Relaxed structures from a DFT study of an O vacancy near the interface of HfO2/SiO2 on Si(001)

They can include metastable forms and reference structures, such as a clean host or a free molecule. Learned potentials proposed many of the starting structures, and made any amorphous part.

A periodic cell (H4Hf33O129Si122, charge +1, net moment 1 μB), relaxed in r2SCAN:
288
Lattice="10.8885 0 0 0 10.8885 0 1.0762 -0.3654 37.9438" pbc="T T T"
O 2.869 2.732 0.1
O 8.323 8.105 0.15
Si 9.462 9.265 0.247
Si 4.051 3.853 0.268
Si 1.609 1.74 0.41
Si 2.006 7.049 0.375
Si 4.104 9.383 0.397
Si 7.203 6.969 0.472
Si 7.518 1.8 0.581
Si 9.189 3.576 0.594
Si 0.244 8.151 1.532
Si 2.836 0.051 1.598
Si 8.494 0.015 1.707
Si 5.68 2.784 1.65
Si 3.042 5.462 1.705
Si 5.639 8.196 1.721
Si 0.114 2.769 1.84
Si 8.314 5.388 1.777
Si 4.275 1.379 2.967
Si 9.787 6.797 2.985
Si 1.535 9.536 2.986
Si 7.038 9.571 3.034
Si 6.935 4.111 3.149
Si 1.571 4.162 3.059
Si 4.353 6.806 3.114
Si 9.796 1.296 3.182
Si 5.636 0.029 4.373
Si 2.934 2.741 4.368
Si 8.358 2.709 4.427
Si 0.221 5.494 4.428
Si 2.919 8.192 4.372
Si 8.408 8.168 4.36
Si 5.653 5.473 4.525
Si 0.266 10.841 4.485
Si 1.613 1.377 5.782
Si 6.988 1.367 5.771
Si 4.258 4.086 5.792
Si 9.741 4.095 5.765
Si 7.064 6.841 5.799
Si 1.574 6.851 5.771
Si 4.29 9.546 5.753
Si 9.74 9.502 5.785
Si 8.367 0.002 7.105
Si 0.219 2.733 7.125
Si 5.643 2.734 7.129
Si 2.915 5.477 7.126
Si 5.667 8.196 7.131
Si 2.958 0.022 7.153
Si 8.399 5.454 7.155
Si 0.211 8.164 7.154
Si 4.32 1.385 8.517
Si 9.721 1.366 8.47
Si 1.567 4.121 8.486
Si 7.004 4.088 8.491
Si 4.298 6.814 8.487
Si 9.749 6.813 8.531
Si 1.574 9.534 8.493
Si 7.032 9.553 8.498
Si 11.06 -0.016 9.826
Si 8.351 2.713 9.848
Si 2.959 2.789 9.832
Si 5.698 0.031 9.865
Si 11.103 5.45 9.881
Si 5.653 5.451 9.857
Si 2.954 8.185 9.853
Si 8.372 8.184 9.873
Si 1.566 1.386 11.072
Si 9.687 4.091 11.192
Si 1.587 6.827 11.217
Si 6.992 6.824 11.22
Si 4.356 9.543 11.195
Si 7.031 1.365 11.286
Si 4.321 4.111 11.27
Si 9.709 9.543 11.267
Si 2.97 0.093 12.404
Si 11.063 2.662 12.431
Si 2.967 5.52 12.604
Si 8.344 5.47 12.574
Si 5.682 8.19 12.63
Si 11.113 8.181 12.582
Si 8.332 -0.032 12.698
Si 5.68 2.734 12.658
Si 1.529 4.047 13.712
Si 1.67 9.616 13.752
Si 4.282 1.318 13.935
Si 9.788 1.334 13.931
Si 9.735 6.823 13.939
Si 7.017 4.129 14.027
Si 4.254 6.926 14.047
Si 7.002 9.491 14.159
Si 2.624 2.523 15.066
Si 10.94 5.188 15.078
Si 0.561 0.195 15.17
Si 8.732 2.981 15.189
Si 3.279 8.778 15.227
Si 5.094 10.406 15.248
Si 5.853 5.775 15.306
Si 8.238 7.855 15.463
O 1.572 1.399 15.63
O 9.849 4.091 15.699
O 7.06 6.771 15.781
H 0.844 5.813 16.162
O 3.056 3.349 16.405
O 8.17 2.208 16.522
O 11.195 10.257 16.574
H 5.367 -0.05 16.651
O 5.108 5.416 16.718
O 2.486 8.653 16.698
O 8.902 8.112 16.961
Si 1.28 9.366 17.536
Si 2.59 3.399 17.948
O 6.471 3.571 17.927
Si 7.854 2.736 18.012
O 10.024 5.927 17.997
O 1.064 3.986 18.09
Si 5.302 4.669 18.121
Si 9.781 7.518 18.193
O 11.217 8.26 18.245
O 9.218 3.483 18.526
O 2.686 1.914 18.564
O 3.818 4.23 18.645
Si 10.496 4.508 18.638
O 1.959 10.267 18.705
O 7.448 1.521 18.978
O 5.926 5.606 19.298
Si 2.067 0.777 19.506
O 9.001 7.743 19.64
O 0.57 1.308 19.887
O 6.665 10.093 19.993
O 10.716 4.763 20.22
Si 7.537 0.564 20.253
O 9.131 0.264 20.442
Si 6.365 5.205 20.801
O 2.929 0.605 20.867
Si 10.392 1.051 21.041
O 7.81 4.557 21.096
Si 9.183 7.997 21.229
Hf 5.992 8.814 21.302
O 5.268 4.168 21.437
O 6.352 6.668 21.53
O 3.236 5.787 21.65
O 10.335 8.974 21.616
O 7.092 1.227 21.657
Hf 9.702 4.482 21.806
O 10.016 2.429 21.898
O 4.137 8.264 21.908
O 9.313 6.591 22.102
O 1.535 7.727 22.146
O 7.836 8.569 22.057
O 2.823 3.168 22.157
Si 3.865 4.387 22.168
O 11.052 0.304 22.329
Si 2.997 7.21 22.361
O 5.406 10.293 22.584
Hf 3.126 1.057 22.765
Hf 0.682 9.261 23.12
O 11.26 4.828 23.154
Hf 7.559 6.642 23.333
O 2.579 9.984 23.291
Hf 6.577 0.884 23.529
O 4.886 1.969 23.588
O 1.577 1.84 23.73
O 3.818 4.62 23.831
Hf 10.422 1.574 23.93
O 6.453 5.006 23.851
O 8.397 2.04 24.034
O 8.835 4.888 23.991
O 3.319 7.217 24.043
O 5.856 7.629 24.044
Hf 4.432 9.215 24.114
Hf 1.829 3.849 24.157
Hf 10.405 6.058 24.729
O 11.445 7.852 24.658
O 10.62 10.648 24.741
O 8.707 7.493 24.784
O 6.214 10.185 24.908
Hf 4.994 5.94 24.957
O 3.699 0.353 25.075
Hf 7.502 3.644 25.071
O 10.991 3.079 25.267
O 1.349 5.497 25.472
O 6.576 1.712 25.562
Hf 4.533 2.204 25.706
O 2.714 3.029 25.878
O 5.559 4.043 25.959
Hf 2.135 7.337 25.985
O 3.697 8.78 26.02
O 6.669 6.326 26.298
O 3.739 6.029 26.509
O 8.601 9.815 26.526
O 9.733 6.015 26.605
Hf 6.817 -0.192 26.756
Hf 8.283 7.641 26.766
Hf 10.524 10.449 26.784
O 1.454 0.799 26.881
O 1.258 9.139 26.86
Hf 3.015 10.476 26.901
O 7.927 3.761 27.042
O 9.924 1.489 27.071
Hf 0.959 2.745 27.142
O 4.703 0.876 27.351
O 6.487 8.868 27.563
Hf 6.443 5.024 27.839
O 9.939 7.965 28.014
O 1.893 6.913 28.052
O 7.278 1.202 28.227
O 10.415 3.956 28.189
O 2.338 3.753 28.298
Hf 8.922 2.514 28.4
Hf 3.31 5.535 28.505
O 5.113 3.631 28.586
O 7.973 6.174 28.567
Hf 9.919 5.88 28.748
O 5.154 6.437 28.841
O 2.762 9.688 28.853
O 10.608 10.353 28.884
Hf 11.696 8.531 28.972
Hf 5.551 1.759 29.235
O 0.861 1.914 29.381
Hf 5.744 8.362 29.394
O 5.37 10.482 29.685
O 3.665 1.472 29.881
O 11.044 6.957 30.096
Hf 2.341 2.982 30.206
O 9.208 1.904 30.309
O 2.816 5.13 30.367
O 7.365 8.229 30.361
Hf 3.532 10.328 30.541
Hf 10.901 0.484 30.61
O 9.541 4.643 30.727
O 4.38 8.471 30.894
O 0.951 9.373 30.88
O 5.919 2.482 31.208
Hf 7.977 3.183 31.525
O 1.93 0.845 31.615
O 1.065 3.664 31.698
Si 7.707 8.382 31.935
O 3.561 3.404 32
Si 10.584 4.498 31.951
O 7.048 4.902 32.024
Hf 11.169 7.862 32.147
O 9.174 7.825 32.169
O 9.868 0.079 32.276
O 2.396 7.207 32.269
O 7.459 9.92 32.349
Si 4.863 2.596 32.48
Hf 2.536 5.181 32.482
O 11.234 5.813 32.607
O 7.798 1.656 32.714
O 6.493 7.558 32.732
O 3.202 9.833 32.712
O 4.261 1.119 32.828
O 4.711 5.927 32.931
Si 8.414 0.191 32.977
Si 2.751 0.477 33.001
O 9.734 3.584 33.046
Hf 4.057 7.947 32.981
Si 6.367 5.906 33.067
O 5.462 3.299 33.819
O 11.171 8.726 33.916
O 1.931 0.778 34.315
O 2.427 5.192 34.428
O 7.191 5.799 34.468
O 8.291 0.014 34.593
Si 9.982 3.425 34.732
O 3.411 7.601 34.816
O 11.515 2.885 35.034
O 8.796 2.481 35.239
O 9.241 7.456 35.203
O 3.498 2.538 35.285
O 9.631 4.904 35.256
Si 1.964 1.964 35.44
Si 5.128 2.784 35.361
Si 10.731 8.14 35.355
O 6.206 1.547 35.486
Si 8.475 6.049 35.457
Si 2.424 6.447 35.455
Si 7.817 1.218 35.575
O 11.804 6.979 35.697
O 5.459 3.792 36.594
O 10.794 9.223 36.585
O 1.868 1.283 36.897
O 2.844 5.884 36.912
O 7.852 5.99 36.949
O 8.144 0.786 37.077
H 5.823 9.587 37.123
H 10.734 3.615 37.194
O 4.097 7.881 37.858

A periodic cell (H4Hf33O129Si122, charge +2), relaxed in r2SCAN:
288
Lattice="10.8885 0 0 0 10.8885 0 1.0762 -0.3654 37.9438" pbc="T T T"
O 2.881 2.749 0.081
O 8.35 8.117 0.159
Si 4.048 3.883 0.305
Si 9.478 9.289 0.277
Si 1.627 1.753 0.42
Si 2.011 7.054 0.411
Si 4.114 9.376 0.405
Si 7.524 1.78 0.514
Si 7.221 7.003 0.535
Si 9.191 3.575 0.588
Si 2.848 0.054 1.597
Si 5.698 2.776 1.621
Si 0.257 8.166 1.554
Si 8.489 0.031 1.708
Si 3.042 5.472 1.744
Si 0.121 2.778 1.842
Si 8.332 5.388 1.789
Si 5.645 8.217 1.757
Si 4.292 1.384 2.961
Si 9.802 6.8 2.998
Si 1.551 9.547 3
Si 6.947 4.098 3.141
Si 1.571 4.164 3.079
Si 4.365 6.814 3.139
Si 7.049 9.589 3.056
Si 9.8 1.306 3.182
Si 5.645 0.043 4.386
Si 2.947 2.74 4.369
Si 8.369 2.713 4.434
Si 0.23 5.501 4.446
Si 2.931 8.201 4.388
Si 8.42 8.173 4.368
Si 0.271 -0.04 4.488
Si 5.669 5.463 4.526
Si 1.625 1.378 5.785
Si 7.001 1.374 5.781
Si 4.27 4.084 5.796
Si 9.749 4.098 5.774
Si 7.076 6.838 5.8
Si 1.588 6.855 5.784
Si 9.754 9.505 5.791
Si 4.304 9.552 5.764
Si 8.38 0.003 7.11
Si 0.234 2.735 7.129
Si 5.655 2.738 7.137
Si 2.931 5.477 7.13
Si 5.681 8.194 7.133
Si 2.968 0.024 7.16
Si 8.411 5.456 7.163
Si 0.224 8.168 7.163
Si 4.334 1.385 8.522
Si 9.737 1.365 8.473
Si 1.583 4.12 8.489
Si 7.017 4.089 8.498
Si 4.314 6.813 8.49
Si 9.764 6.814 8.536
Si 1.589 9.534 8.5
Si 7.047 9.55 8.501
Si 11.075 -0.016 9.831
Si 8.367 2.711 9.85
Si 2.975 2.789 9.835
Si 5.714 0.028 9.865
Si 11.119 5.448 9.883
Si 5.667 5.451 9.862
Si 2.969 8.182 9.856
Si 8.388 8.183 9.877
Si 1.583 1.384 11.074
Si 9.706 4.088 11.193
Si 1.604 6.824 11.22
Si 7.01 6.821 11.222
Si 4.373 9.539 11.195
Si 7.048 1.361 11.286
Si 4.337 4.107 11.273
Si 9.726 9.541 11.27
Si 2.987 0.087 12.402
Si 11.081 2.659 12.433
Si 2.983 5.514 12.605
Si 8.364 5.466 12.572
Si 5.701 8.187 12.629
Si 11.129 8.177 12.584
Si 8.35 -0.034 12.701
Si 5.699 2.73 12.656
Si 1.548 4.041 13.716
Si 1.691 9.608 13.752
Si 4.303 1.309 13.931
Si 9.809 1.327 13.933
Si 9.753 6.816 13.94
Si 7.041 4.122 14.023
Si 4.276 6.918 14.041
Si 7.019 9.487 14.159
Si 2.646 2.51 15.06
Si 10.958 5.182 15.078
Si 0.584 0.188 15.169
Si 8.755 2.976 15.188
Si 3.304 8.766 15.218
Si 5.112 10.4 15.248
Si 5.877 5.767 15.297
Si 8.252 7.849 15.459
O 1.593 1.391 15.637
O 9.869 4.085 15.715
O 7.076 6.765 15.791
H 0.861 5.81 16.162
O 3.092 3.325 16.404
O 8.189 2.201 16.524
O 11.222 10.248 16.578
H 5.38 -0.056 16.652
O 5.13 5.39 16.706
O 2.511 8.63 16.693
O 8.919 8.11 16.962
Si 1.307 9.346 17.524
Si 2.612 3.383 17.938
O 6.482 3.544 17.949
Si 7.873 2.721 18.01
O 10.037 5.916 17.991
O 1.082 3.964 18.071
Si 5.315 4.649 18.107
Si 9.806 7.51 18.178
O 11.243 8.246 18.245
O 9.233 3.472 18.537
O 2.703 1.905 18.577
O 3.832 4.219 18.645
Si 10.517 4.493 18.608
O 1.995 10.239 18.701
O 7.484 1.505 18.988
O 5.941 5.595 19.284
Si 2.088 0.75 19.491
O 9.036 7.732 19.641
O 0.586 1.26 19.887
O 6.675 10.072 19.989
O 10.755 4.752 20.195
Si 7.549 0.542 20.255
O 9.137 0.226 20.472
Si 6.384 5.184 20.776
O 2.947 0.579 20.864
Si 10.41 1.014 21.038
O 7.833 4.551 21.096
Si 9.217 7.979 21.224
Hf 6.005 8.779 21.276
O 5.296 4.138 21.421
O 6.362 6.647 21.512
O 7.086 1.19 21.663
O 3.257 5.753 21.656
O 10.359 8.949 21.654
Hf 9.737 4.455 21.761
O 10.05 2.401 21.892
O 4.161 8.228 21.937
O 7.851 8.536 22.044
O 9.355 6.571 22.102
O 2.859 3.135 22.158
Si 3.901 4.358 22.16
O 1.558 7.69 22.18
O 11.071 0.271 22.337
Si 3.022 7.17 22.377
O 5.426 10.242 22.592
Hf 3.165 1.024 22.746
O 11.29 4.796 23.129
Hf 0.723 9.237 23.14
Hf 7.579 6.622 23.293
O 2.621 9.965 23.311
Hf 6.596 0.805 23.534
O 4.923 1.923 23.611
O 1.612 1.801 23.727
O 3.848 4.584 23.829
O 6.45 4.995 23.793
Hf 10.451 1.52 23.916
O 8.416 1.967 23.994
O 8.851 4.861 23.958
Hf 1.862 3.814 24.12
O 3.346 7.17 24.064
O 5.885 7.585 24.057
Hf 4.465 9.16 24.125
Hf 10.443 6.045 24.667
O 11.481 7.835 24.687
O 8.719 7.463 24.765
O 10.695 10.616 24.788
Hf 7.487 3.601 24.904
O 6.231 10.12 24.935
Hf 5.024 5.902 24.97
O 3.724 0.326 25.138
O 11.005 3.042 25.23
O 1.37 5.454 25.44
O 6.606 1.653 25.568
Hf 4.566 2.164 25.737
O 2.729 3.006 25.883
O 5.614 4.005 25.925
Hf 2.175 7.269 26.006
O 3.746 8.723 26.043
O 6.686 6.295 26.329
O 3.763 5.953 26.531
O 8.627 9.779 26.548
O 9.787 5.998 26.555
Hf 8.31 7.606 26.738
Hf 6.828 -0.232 26.786
O 8.018 3.763 26.831
Hf 10.563 10.355 26.824
O 1.349 9.086 26.899
Hf 3.079 10.428 26.935
O 1.506 0.757 27.018
O 9.974 1.417 27.077
Hf 0.966 2.688 27.057
O 4.774 0.852 27.398
O 6.511 8.829 27.608
Hf 6.488 4.964 27.853
O 10.038 7.958 27.943
O 10.428 3.919 28.145
O 1.896 6.764 28.064
Hf 8.854 2.619 28.157
O 7.344 1.147 28.257
O 2.242 3.595 28.379
O 4.968 3.64 28.453
Hf 3.36 5.315 28.5
O 8.062 6.133 28.525
Hf 10.009 5.889 28.647
O 5.196 6.33 28.856
O 2.876 9.647 28.899
O 10.741 10.257 28.934
Hf 0.93 8.436 28.973
Hf 5.596 1.833 29.26
O 7.421 3.449 29.439
Hf 5.728 8.269 29.403
O 11.444 1.926 29.725
O 5.461 10.519 29.751
O 3.687 1.504 29.885
O 11.008 6.944 30.104
Hf 2.247 2.899 30.314
O 2.809 5.019 30.383
O 7.295 8.068 30.432
Hf 3.669 10.325 30.582
Hf 11.167 0.212 30.713
O 9.558 4.493 30.756
O 4.413 8.443 30.929
O 1.142 9.243 30.923
O 5.79 2.664 31.261
Hf 7.773 3.559 31.427
O 2.07 0.809 31.649
O 1.041 3.643 31.845
O 8.054 1.716 32.027
Si 10.545 4.441 32.044
O 6.997 5.212 32.046
Si 7.66 8.415 31.97
O 3.439 3.372 32.145
O 9.908 0.021 32.169
Hf 11.135 7.818 32.189
O 9.137 7.882 32.215
O 7.455 10.001 32.186
O 2.369 7.195 32.297
Hf 2.467 5.179 32.532
Si 4.809 2.67 32.566
O 11.174 5.81 32.616
Si 8.403 0.31 32.728
O 3.303 9.859 32.783
O 4.353 1.145 32.919
O 6.452 7.72 32.906
Si 2.859 0.494 33.079
O 4.697 5.977 33.056
Hf 4.005 7.954 33.062
O 9.653 3.66 33.161
Si 6.328 6.07 33.218
O 5.486 3.376 33.862
O 11.176 8.723 33.931
O 8.183 0.331 34.327
O 1.947 0.835 34.317
O 2.362 5.223 34.463
O 7.197 5.847 34.551
Si 9.951 3.512 34.826
O 3.34 7.63 34.874
O 11.471 2.902 35.066
O 9.213 7.537 35.235
O 3.47 2.626 35.281
O 8.691 2.642 35.3
O 9.661 5.003 35.348
Si 5.096 2.871 35.415
Si 10.719 8.183 35.395
Si 7.769 1.327 35.547
O 6.154 1.618 35.537
Si 1.948 2.014 35.463
Si 8.48 6.122 35.544
Si 2.371 6.462 35.516
O 11.754 6.996 35.748
O 5.434 3.883 36.629
O 10.8 9.275 36.606
O 1.881 1.303 36.9
O 8.194 0.752 36.975
O 2.811 5.882 36.95
O 7.831 6.046 37.011
H 5.835 9.568 37.125
H 10.749 3.635 37.198
O 4.117 7.863 37.862

A periodic cell (H4Hf33O129Si122, charge +1, net moment 1 μB), relaxed in r2SCAN:
288
Lattice="10.8885 0 0 0 10.8885 0 1.0762 -0.3654 37.9438" pbc="T T T"
O 2.879 2.738 0.108
O 8.344 8.114 0.172
Si 4.053 3.867 0.291
Si 9.479 9.278 0.266
Si 1.619 1.743 0.413
Si 2.016 7.05 0.387
Si 4.118 9.38 0.407
Si 7.527 1.789 0.537
Si 7.222 6.985 0.511
Si 9.198 3.576 0.59
Si 0.26 8.156 1.544
Si 2.846 0.052 1.6
Si 5.696 2.777 1.634
Si 8.496 0.025 1.708
Si 3.045 5.466 1.726
Si 5.649 8.204 1.746
Si 0.121 2.77 1.844
Si 8.331 5.385 1.789
Si 4.291 1.379 2.965
Si 9.804 6.796 2.995
Si 1.55 9.538 2.996
Si 7.051 9.579 3.047
Si 6.948 4.1 3.147
Si 1.577 4.16 3.071
Si 4.363 6.807 3.129
Si 9.802 1.299 3.185
Si 5.647 0.033 4.382
Si 2.948 2.738 4.37
Si 8.369 2.708 4.436
Si 0.233 5.493 4.441
Si 2.931 8.193 4.385
Si 8.422 8.168 4.366
Si 5.666 5.464 4.527
Si 0.274 10.841 4.488
Si 1.625 1.373 5.785
Si 7.001 1.366 5.78
Si 4.27 4.081 5.797
Si 9.752 4.093 5.773
Si 1.588 6.848 5.782
Si 7.077 6.835 5.801
Si 4.304 9.545 5.762
Si 9.754 9.499 5.792
Si 8.38 -0.003 7.112
Si 0.233 2.729 7.13
Si 5.655 2.731 7.138
Si 2.93 5.472 7.132
Si 5.681 8.19 7.135
Si 2.969 0.019 7.159
Si 8.411 5.451 7.163
Si 0.224 8.161 7.163
Si 4.333 1.38 8.524
Si 9.736 1.361 8.476
Si 1.582 4.115 8.492
Si 7.018 4.084 8.499
Si 4.313 6.809 8.493
Si 9.763 6.808 8.538
Si 1.589 9.529 8.501
Si 7.047 9.546 8.504
Si 11.075 -0.021 9.833
Si 2.974 2.784 9.839
Si 5.712 0.024 9.87
Si 8.366 2.706 9.853
Si 5.667 5.446 9.864
Si 11.117 5.443 9.886
Si 2.969 8.179 9.859
Si 8.387 8.177 9.88
Si 1.581 1.379 11.078
Si 9.703 4.083 11.198
Si 1.603 6.819 11.223
Si 7.008 6.816 11.227
Si 4.372 9.535 11.201
Si 7.046 1.357 11.29
Si 4.336 4.104 11.277
Si 9.725 9.536 11.273
Si 2.985 0.084 12.408
Si 11.08 2.654 12.438
Si 2.982 5.512 12.611
Si 8.36 5.46 12.58
Si 5.699 8.181 12.636
Si 11.128 8.172 12.587
Si 8.348 -0.04 12.703
Si 5.696 2.726 12.663
Si 1.547 4.037 13.72
Si 1.688 9.605 13.756
Si 4.3 1.308 13.938
Si 9.806 1.323 13.937
Si 9.752 6.812 13.943
Si 7.035 4.118 14.034
Si 4.273 6.915 14.052
Si 7.019 9.482 14.164
Si 2.643 2.511 15.071
Si 10.957 5.178 15.084
Si 0.579 0.182 15.175
Si 8.75 2.967 15.196
Si 3.299 8.767 15.228
Si 5.871 5.763 15.313
Si 5.111 10.397 15.252
Si 8.255 7.844 15.467
O 1.588 1.388 15.632
O 9.865 4.08 15.704
O 7.076 6.762 15.786
H 0.86 5.806 16.167
O 3.08 3.328 16.412
O 8.192 2.189 16.528
O 11.217 10.244 16.58
H 5.383 -0.058 16.654
O 5.127 5.399 16.722
O 2.507 8.637 16.698
O 8.924 8.101 16.963
Si 1.303 9.351 17.539
O 6.484 3.543 17.923
Si 7.872 2.717 18.018
Si 2.607 3.381 17.954
O 10.041 5.912 17.997
O 1.08 3.969 18.083
Si 5.32 4.646 18.123
Si 9.803 7.505 18.193
O 11.241 8.243 18.244
O 9.234 3.471 18.527
O 2.698 1.899 18.577
O 3.835 4.213 18.649
Si 10.515 4.493 18.636
O 1.987 10.248 18.707
O 7.472 1.503 18.989
O 5.952 5.578 19.298
Si 2.086 0.755 19.515
O 9.026 7.735 19.64
O 0.584 1.271 19.894
O 6.677 10.073 19.997
O 10.745 4.747 20.215
Si 7.548 0.545 20.265
O 9.141 0.241 20.463
Si 6.393 5.183 20.802
O 2.947 0.583 20.877
Si 10.408 1.023 21.053
O 7.84 4.537 21.096
Si 9.216 7.984 21.228
Hf 6.012 8.79 21.306
O 5.297 4.144 21.44
O 6.382 6.652 21.519
O 10.374 8.951 21.62
O 7.092 1.203 21.666
O 3.265 5.755 21.667
Hf 9.734 4.46 21.804
O 10.047 2.408 21.903
O 4.161 8.232 21.914
O 9.348 6.575 22.094
O 7.865 8.553 22.055
O 2.858 3.139 22.172
Si 3.9 4.359 22.185
O 1.562 7.691 22.17
O 11.068 0.276 22.342
Si 3.027 7.178 22.378
O 5.418 10.262 22.593
Hf 3.16 1.029 22.775
Hf 0.715 9.232 23.135
O 11.298 4.8 23.151
Hf 7.592 6.628 23.319
O 2.609 9.958 23.305
Hf 6.592 0.834 23.544
O 4.913 1.941 23.604
O 1.607 1.808 23.743
O 3.85 4.59 23.849
O 6.474 5 23.814
Hf 10.45 1.531 23.939
O 8.421 1.977 24.015
O 8.866 4.863 23.961
O 5.892 7.605 24.048
O 3.355 7.19 24.06
Hf 4.46 9.179 24.132
Hf 1.862 3.82 24.163
Hf 10.442 6.037 24.712
O 11.48 7.829 24.678
O 8.737 7.459 24.781
O 10.67 10.61 24.764
O 6.232 10.138 24.922
Hf 7.512 3.607 24.983
Hf 5.043 5.915 24.976
O 3.723 0.331 25.103
O 11.005 3.051 25.262
O 1.381 5.466 25.466
O 6.598 1.666 25.565
Hf 4.556 2.187 25.735
O 2.724 3.005 25.906
O 5.61 4.01 25.928
Hf 2.177 7.292 26.009
O 3.742 8.748 26.044
O 6.703 6.284 26.321
O 3.772 5.986 26.519
O 8.621 9.775 26.546
O 9.787 5.986 26.589
Hf 6.83 -0.237 26.779
Hf 8.307 7.593 26.765
Hf 10.55 10.387 26.806
O 1.485 0.764 26.944
O 8.009 3.751 26.9
O 1.323 9.099 26.884
Hf 3.056 10.45 26.923
O 9.951 1.428 27.084
Hf 0.941 2.697 27.124
O 4.736 0.871 27.377
O 6.508 8.822 27.584
Hf 6.499 4.931 27.865
O 10.016 7.938 27.985
O 1.938 6.837 28.071
O 7.301 1.146 28.232
O 10.402 3.916 28.191
Hf 8.869 2.544 28.308
O 2.233 3.7 28.358
O 4.913 3.652 28.421
Hf 3.378 5.39 28.494
O 8.034 6.169 28.534
Hf 9.968 5.867 28.71
O 5.213 6.355 28.852
O 2.816 9.692 28.895
O 10.693 10.276 28.898
Hf 0.889 8.459 28.972
Hf 5.587 1.873 29.218
O 7.307 3.495 29.402
Hf 5.752 8.289 29.394
O 11.638 1.892 29.515
O 5.444 10.499 29.701
O 3.705 1.506 29.884
O 11.044 6.932 30.116
Hf 2.307 2.937 30.259
O 2.892 5.059 30.39
O 7.336 8.129 30.41
Hf 11.079 0.314 30.639
Hf 3.657 10.345 30.551
O 9.527 4.614 30.741
O 4.411 8.452 30.904
O 1.02 9.304 30.914
O 5.775 2.643 31.226
Hf 7.806 3.44 31.391
O 2.019 0.828 31.629
O 1.031 3.686 31.717
Si 10.544 4.485 31.99
O 7.046 5.116 32.044
Si 7.682 8.43 31.959
O 3.431 3.361 32.144
O 9.855 0.175 32.166
Hf 11.148 7.837 32.172
O 9.156 7.893 32.213
O 7.456 10.002 32.232
O 2.377 7.208 32.276
O 7.824 1.762 32.408
Si 4.808 2.648 32.542
Hf 2.474 5.185 32.49
O 11.194 5.815 32.63
O 3.27 9.849 32.741
Si 8.374 0.318 32.824
O 4.325 1.129 32.894
O 6.477 7.681 32.852
Si 2.82 0.485 33.037
O 4.717 5.968 32.997
Hf 4.032 7.954 33.007
O 9.707 3.629 33.102
Si 6.354 6.026 33.16
O 5.461 3.359 33.851
O 11.18 8.739 33.928
O 1.95 0.806 34.316
O 8.239 0.177 34.441
O 2.405 5.216 34.437
O 7.194 5.844 34.53
Si 9.972 3.475 34.762
O 3.382 7.628 34.843
O 11.497 2.894 35.056
O 9.239 7.502 35.236
O 3.487 2.584 35.304
O 8.75 2.567 35.262
O 9.652 4.955 35.308
Si 1.96 1.989 35.449
Si 5.114 2.838 35.39
Si 10.737 8.169 35.375
Si 7.799 1.279 35.548
O 6.187 1.597 35.514
Si 8.489 6.09 35.507
Si 2.41 6.462 35.474
O 11.791 6.996 35.726
O 5.447 3.841 36.623
O 10.805 9.252 36.604
O 1.876 1.291 36.901
O 2.838 5.888 36.924
O 8.179 0.768 37.018
O 7.856 6.016 36.991
H 5.842 9.58 37.134
H 10.759 3.633 37.203
O 4.118 7.872 37.867
